DFT results

Calculations on FeBi<sub>2</sub>KO<sub>6</sub> (space group P2<sub>1</sub>, no. 4) with a learned potential, on a structure that the potential relaxed and DFT didn't yield a MLIP-relaxed volume (no DFT relaxation) of 13.09 Å³ per atom, an E<sub>f</sub> (MLIP energy and geometry, not DFT-relaxed) of -1.326 eV per atom and a ΔE<sub>MLIP</sub> vs. competing phases (MLIP-relaxed, not DFT-relaxed) of 39 meV atom⁻¹.
With an optimally tuned hybrid (PBE-based), we obtain for orthorhombic strontium tin oxide (space group Pnma, no. 62) a tuned short-range Hartree–Fock exchange fraction of 25.3 % and a second central moment of the Wannier function used in the tuning procedure of 1.14 Å².